| Formula | Symmetry | System | Method | Remark | Result |
|---|---|---|---|---|---|
| a-GaZnO (Ga:Zn = 1:1) | - | Ga atom (bonded to 4 O; 3.84 Å from the defect) at interstitial H (charge +1; as a hydroxyl; nearest metals Ga at 2.3 Å, Ga at 2.3 Å, Zn at 2.4 Å, Ga at 2.7 Å and Zn at 3.0 Å) | r2SCAN | not checked against measurements; a learned potential made the glass; includes a lasting rearrangement of the glass; without the cell's charged background, about 0.2 eV higher per unit of positive charge; with the core hole its sign may differ | initial-state contribution to the Ga 1s binding energy shift from the average over Ga atoms in the defect-free film -0.16 eV; initial-state contribution to the Ga 1s binding energy shift, referenced to the same atom with no defect present -0.08 eV |
| β-Si<sub>3</sub>N<sub>4</sub> | - | H interstitial next to a vacant N site, nitrogen site having 3 silicon neighbours, mean distance 1.73 Å, excess of spin-up over spin-down worth 1 μB at charge +1 and 0 μB at charge 0, charge 0 relaxed to a metastable form | r2SCAN | one charge is never the lowest (negative U); a lower electronic state was found; such values missed their lab check | reorganization energy in charge state +1, from the optimized geometry of charge state 0 1.27 eV; Huang–Rhys factor in charge state +1, starting from the geometry of charge state 0 32; effective vibrational quantum ħΩ at charge +1 along the generalized coordinate Q between charge states +1 and 0 35 meV; reorganization energy in charge state 0, from the optimized geometry of charge state +1 1.49 eV; Huang–Rhys factor in charge state 0, starting from the geometry of charge state +1 29; effective vibrational quantum ħΩ at charge 0 along the generalized coordinate Q between charge states +1 and 0 47 meV |
| O at the Σ17 (530)[001] symmetric tilt boundary in bcc W | - | 0.88 nm² per solute atom | PBEsol | only its sign in r2SCAN was checked against measurements | Rice-Wang embrittlement energy per solute atom, signed negative for embrittlers and positive for cohesion enhancers, solute at its lowest-energy site on either fracture surface -2.72 eV |
| the reaction HCHO* → CH2* + O* on Rh(111) precovered with 2.5 Me-amd per nm² | - | 1.57 nm² cell, Me-amd: N,N'-dimethylacetamidinate | optB88-vdW//rev-vdW-DF2 | not checked against measurements | reaction energy at infinite separation of the adsorbed species -0.12 eV |
| the aqueous cleavage of the Ge-O bond of Ge(OH)3-OGe(OH)3 (a cluster model of GeO2) by HF | - | 4 further explicit waters, etchant at 1 mol/L, associative path | PBE0-D3(BJ)/SMD//B3LYP-D4 | this method missed its lab check | Gibbs energy of activation at 25 °C taken as the largest increase from the reactants or any preceding minimum on or off the reaction path 37.5 kJ mol⁻¹; log10 of the Eyring rate constant per bond (s⁻¹) at 25 °C and 1 M etchant 6.2 |
| Hf at the Σ19 (116)[1-10] symmetric tilt grain boundary in bcc Mo | - | most stable site, one solute atom per 0.61 nm² | r2SCAN | - | smallest Hf-Mo spacing around the Hf solute 2.74 Å; Bader charge of the Hf solute 1.47 e; Voronoi volume of the Hf solute 20.7 Å^3 |
| wurtzite GaN | P63mc | As on N's site next to a vacancy of N, net spin 0 μB at charge +1 and 1 μB at charge 0, in a metastable form at charge +1 | HSE06 | such values missed their lab check | full width at half maximum of the emission band at 0 K for hole capture at charge 0 0.39 eV |
| SiH<sub>4</sub>* → SiH<sub>3</sub>* + H* step on a NiSi(111) slab with Ni/Si termination and 1.3 iPr-amd per nm² already adsorbed | - | 1.54 nm² cell, iPr-amd: N,N'-diisopropylacetamidinate | harmonic transition-state theory on RPBE//rev-vdW-DF2 | any barrier to entering the layer is left out; no saddle was found on the path | log10(s<sub>r</sub>) at 300 °C, with s<sub>r</sub> the reactive sticking coefficient without blocking by the layer -12.2 |
| wurtzite AlN with zirconium substituted on 6.25% of cation sites and a compensating cation-vacancy concentration of 2.08% of cation sites | - | +2% biaxially strained (0001) film, disorder represented by a single Al<sub>44</sub>Zr<sub>3</sub>N<sub>48</sub> SQS, concerted polarization flip through the flat-layered hexagonal structure | LDA | not checked against measurements | ferroelectric switching barrier 167.8 meV per formula unit; relative energy of the reversed state (initial state = 0, dopants not redistributed) 0.1 meV per formula unit; half of the polarisation reversal 2P_s along the c-axis 114.5 μC cm⁻² |
| gaseous Mo((CH3)3CNH)Br3 | - | - | ωB97M-V//ωB97X-D3(BJ) | - | multiplicity of the electronic ground state 3 |
| tetragonal SrTiO3 | I4/mcm | Hg on Ti's site, net spin 0 μB at charge 0 and 1 μB at charge -1, in a metastable form at charge 0 | r2SCAN | one charge is never the lowest (negative U); depends on the cell's size; may include a distortion of the host itself; such values missed their lab check | photoluminescence linewidth at 0 K for recombination of a conduction-band electron with the defect in charge state 0 0.57 eV |
| amorphous In-Zn oxide (In:Zn = 1:5) | - | O atom (bonded to 2 In and 2 Zn; 3.23 Å from the defect) at interstitial H (charge -1; as a hydroxyl; nearest metals Zn at 2.0 Å, Zn at 2.3 Å, Zn at 2.5 Å, Zn at 2.5 Å and Zn at 2.8 Å) | r2SCAN | such values missed their lab check; a learned potential made the glass; it may ionize in a larger cell; metals trap two of the electrons, and in HSE06 such forms are almost never as stable as charge +1 | ¹⁷O QCC (C_Q) 2.38 MHz; asymmetry η<sub>Q</sub> of the quadrupole coupling tensor 0.36 |
| amorphous In-Ga-Zn oxide (In:Ga:Zn = 1:4:1) | - | O atom (neighbours Ga at 1.80 Å (which has 4 O), Ga at 1.81 Å (4 O), Ga at 2.03 Å (6 O)), defect-free, quenched sample 6 | HSE06 ΔSCF on r²SCAN geometries | not checked against measurements; a learned potential made the glass | O 1s binding energy relative to the average for oxygen in the defect-free film -0.15 eV |
| zinc-blende GaSb | F-43m | vacancy of Ga next to interstitial H, in its lowest form at each charge | DD-r²SCAN | not checked against measurements | V<sub>rel</sub> (q = -1, E<sub>F</sub> = VBM) -11.5 Å^3; relaxation volume ΔV<sub>rel</sub> of the -1 charge state, Fermi energy at the conduction band edge -34.7 Å^3; lowest (most negative or least positive) strain derivative of the formation energy among defect orientations, (001) biaxial tension, charge state -1, Fermi level at the valence band maximum 20 meV/%; upper bound over defect orientations of the formation energy change per unit tensile biaxial strain in the (001) plane, charge -1, Fermi level at VBM 58 meV/%; dE_f/dε for uniaxial stress ∥ [110] (ε > 0 in tension, q = -1, E<sub>F</sub> = E<sub>VBM</sub>, min. over orientations) -6 meV/%; max. dE_f/dε over orientations (uniaxial stress ∥ [110], tensile ε > 0, q = -1, E<sub>F</sub> = E<sub>VBM</sub>) 48 meV/% |
| amorphous HfO2 on amorphous Al2O3 | - | Hf atom (bonded to 6 O at 2.02 to 2.41 Å; 2.2 Å from the defect's centre; 3.6 Å into the amorphous HfO2 from the interface) at an O vacancy (charge 0; 5.1 Å into the amorphous HfO2 from the interface) in a stack | PBEsol ΔSCF on HSE06 geometries | atoms' shifts narrowly missed their lab check; one small model of the interface; the frozen core made Hf's shifts 21% too large in test molecules | core-level shift (CLS) of Hf 4f from its mean binding energy inside the pristine (defect-free) amorphous HfO<sub>2</sub> -0.37 eV; ΔE<sub>init</sub>(Hf 4f) relative to the mean binding energy inside defect-free a-HfO<sub>2</sub> -0.04 eV; final-state contribution to the Hf 4f core-level shift relative to the mean line inside defect-free amorphous HfO<sub>2</sub> -0.33 eV |
| MoP | P-6m2 | substrate-free layer, 1.13 nm thick, parallel to the (11-20) plane, thickness: 7 atomic layers, top-side adsorbate: ordered H at 5.6 atoms/nm², temperature: 300 K, transport direction: [1-100] | PBEsol on rescaled r²SCAN geometries | not checked against measurements; functionals differ widely on its moments | ballistic conductance per unit width at E − E<sub>F</sub> = -0.2 eV 3.79 G₀/nm; ballistic conductance per unit width at E − E<sub>F</sub> = -0.1 eV 3.19 G₀/nm; ballistic conductance per unit width at E − E<sub>F</sub> = +0.1 eV 3.99 G₀/nm; ballistic conductance per unit width at E − E<sub>F</sub> = +0.2 eV 3.79 G₀/nm |